According to r2SCAN, Sc3In2Al (P4/mmm) has a maximum ρλ over the transport axes of 30.2 ×10⁻¹⁶ Ω m².
According to r2SCAN, Ga3PtRhSc3Ge (P-6) has an interband ε2 at 3 eV of 15 and an interband ε2 at 5 eV of 7.9.